{"compound": "amorphous oxide with a metal composition of In:Ga:Zn = 1:1:2", "system": "O atom (bonded to 1 In and 3 Zn; 2.78 Å from the defect) at interstitial H (charge -1; as H on metal; nearest metals Zn at 1.7 Å, Zn at 1.7 Å, Zn at 2.7 Å, In at 2.9 Å and Zn at 3.0 Å)", "method": "HSE06 on r²SCAN geometries", "remark": "such values missed their lab check; a learned potential made the glass; usually not the lowest form at this charge", "quadrupole coupling C_Q of ¹⁷O [MHz]": -3.01}
{"compound": "Ir (iridium)", "space_group": "No. 225", "system": "unsupported (100) film with a thickness of 1.35 nm, made, 7 atomic layers, 300 K, current along [011]", "method": "r2SCAN", "remark": "not checked against measurements", "ballistic conductance per width (Fermi level shifted by -0.2 eV) [G₀/nm]": 30.6, "ballistic conductance per width (Fermi level shifted by -0.1 eV) [G₀/nm]": 30.1, "ballistic conductance per width (Fermi level shifted by +0.1 eV) [G₀/nm]": 29.9, "ballistic conductance per width (Fermi level shifted by +0.2 eV) [G₀/nm]": 30.6}
{"compound": "Si (elemental silicon)", "system": "B_i, charge 0, spin 1/2, about Cs symmetry, nucleus: B with 4 Si at 1.98 to 2.14 Å, part of the defect and with the most spin", "method": "r²SCAN on HSE06 geometries", "remark": "this charge is never the stable one; in a test radical the isotropic part was over 25% off the all-electron value", "isotropic ¹¹B hyperfine coupling a [MHz]": 67.4, "axial ¹¹B hyperfine coupling b (A∥ = a + 2b) [MHz]": 22.2}
{"compound": "TiAl (titanium monoaluminide)", "space_group": "No. 123", "system": "γ-line for a rigid shift of 1/2[1-10] on the (111) plane, under 2% compressive biaxial strain in the plane", "method": "RPBE on r²SCAN geometries", "remark": "not checked against measurements", "unstable stacking fault energy (relaxed only along the normal) [mJ/m²]": 828}
{"compound": "CO2 adsorbed on Si-terminated CoSi2(111) precovered with 3.6 CO per nm²", "system": "1.12 nm² cell", "method": "RPBE//rev-vdW-DF2", "remark": "the same calculation in rev-vdW-DF2 missed its lab check on clean surfaces", "adsorption energy (negative if bound) [eV]": 0.05, "change in adsorption energy from the clean surface (positive if weaker) [eV]": -0.03}
{"compound": "gaseous MgClBr", "method": "PBE0-D3(BJ)", "dipole moment [D]": 0.21, "HOMO energy [eV]": -8.52, "theoretical HOMO-LUMO gap [eV]": 6.66, "zero-point energy [kJ/mol]": 6.2, "standard entropy at 298 K [J/(mol K)]": 287, "harmonic wavenumber of the strongest infrared band [cm-1]": 581}
{"compound": "Au (gold)", "space_group": "No. 225", "system": "Cd substituting for Au at the (111) coherent twin boundary, relative to its site in the bulk", "method": "r²SCAN (VASP)", "remark": "not checked against measurements", "site energy (0.0 Å from the fault's middle, in hexagonal stacking) [eV]": -0.023, "site energy (2.4 Å from the fault's middle, in cubic stacking) [eV]": -0.016, "site energy (4.8 Å from the fault's middle, in cubic stacking) [eV]": -0.005}
{"compound": "Ge(100)-(2×1), with one H on each dimer atom", "system": "etch step (*Ge)GeF3 + H2O(g) → *GeH + GeF3(OH)(g) (H2O breaking the last Ge-Ge back bond; once the site has reacted with 2 HF), 1.28 nm² cell", "method": "r²SCAN+rVV10", "remark": "this method missed its lab check on barriers", "activation barrier (from the adsorbed state) [eV]": 2.14, "transition-state energy (relative to the separated reactants) [eV]": 1.77}
{"compound": "Nb2N (niobium subnitride)", "space_group": "No. 162", "system": "Nb vacancy hopping, self-diffusion", "method": "optB86b-vdW on r²SCAN geometries", "remark": "not checked against measurements; activation energies built on it missed their lab check", "migration barrier (within the (001) plane) [eV]": 3.09, "upper bound on the migration barrier (in all three dimensions) [eV]": 3.66}
{"compound": "bare Pt(111)", "system": "one impact of a neutral 14.3 eV Xe atom, incident at 45° from the normal, on a line that passes 1.37 Å from Pt at the top and 0.74 Å from Pt at the top, slab at 0 K", "method": "r²SCAN molecular dynamics", "remark": "not checked against measurements; one trajectory, not a mean", "kinetic energy of the reflected Xe [eV]": 8.66, "share of its energy that the reflected Xe keeps [%]": 60.6, "exit angle of the reflected Xe (from the normal) [degrees]": 63, "scattering angle of the reflected Xe (from its incident direction) [degrees]": 73}
{"compound": "reaction Ru(CH3NC(CH3)NCH2)(Me-amd)(CO)2* → Ru(Me-amd)(CO)2* + CH3NC(CH3)NCH2* on Ru(0001)", "system": "Me-amd: N,N'-dimethylacetamidinate", "method": "rev-vdW-DF2", "remark": "this method puts whole depositions too far uphill", "reaction energy (each species adsorbed separately) [eV]": -0.60}
{"compound": "AlN (aluminium nitride)", "system": "Vac_N, net spin 0 μB at charge +3 and 1 μB at charge +2", "method": "HSE06", "transition level above valence band (+3/+2) [eV]": 0.83, "transition level below conduction band (+3/+2) [eV]": 4.76}
{"compound": "gaseous GeMeBr", "system": "name: bromo(methyl)germanium", "method": "ωB97M-V without VV10//ωB97X-D3(BJ)", "dipole moment [D]": 2.40}
{"compound": "Ni(CH3C(O)CHC(CH2)O)(ads) on NiSi2(111) with outermost Si layer", "method": "RPBE//rev-vdW-DF2", "remark": "the same calculation in rev-vdW-DF2 missed its lab check", "formation energy (against Ni(s), CH4(g), H2O(g) and H2(g)) [eV]": 5.72}
{"compound": "α-aluminum(III) oxide", "space_group": "No. 167", "system": "(H_i + H_i) complex, charge 0, Ci symmetry", "method": "r2SCAN", "bond length H-H (at the defect) [Å]": 0.712, "net spin moment [μB]": 0}
{"compound": "monoclinic zirconium(IV) oxide", "system": "F_O, charge 0, spin 1/2, on the O site with 3 Zr at a mean 2.09 Å, about C1 symmetry, nucleus: Zr with 7 O at 2.06 to 2.29 Å, 5.73 Å from the atom with the most spin", "method": "DD-PBE0 on HSE06 geometries", "remark": "not checked against measurements", "quadrupole coupling eQVzz/h of ⁹¹Zr [MHz]": -24.3}